First-principles data

Formula, Symmetry, Method, Remark, Result
Zr4N3, "C2/m, monoclinic", DFT-r2SCAN, -, surface energy of the most stable facet and termination 1.62 J m⁻²; work function of the most stable termination of the lowest-energy surface 2.79 eV
LaHf4N6, "C2/m, monoclinic", DFT-r2SCAN, -, theoretical density 10.31 g cm⁻³; decomposition energy ΔEd (compound minus competing phases) 262 meV/atom; cohesion energy 6.94 eV atom⁻¹; density of states at the Fermi level 0.18 per eV per atom
CuMnTe4, "P2/m, monoclinic", r2SCAN+rVV10, the magnetic order is undecided, magnetic moment per atom 0.63 μ_B/atom
(112)-oriented CaAu4Cd2 surface, "I4/mmm, tetragonal", the study of adsorption in HSE06+D4 (starting from r2SCAN's structures), -, "O* adsorption energy ΔE_ads (hybrid DFT, HSE06+D4) 0.91 eV"
DyCu4Al8, "I4/mmm, tetragonal", DFT-r2SCAN, 4f levels left out, computed band-gap energy 0.00 eV
GeAs2Se4, "R-3m, rhombohedral", optB86b-vdW, -, ΔHf -0.16 eV atom⁻¹
RhPdPb4, "I422, tetragonal", r2SCAN+rVV10, -, ΔHf -0.16 eV atom⁻¹
Rh2UO6, P42/mnm, DFT-HSE06, -, volume 11.6 Å³ per atom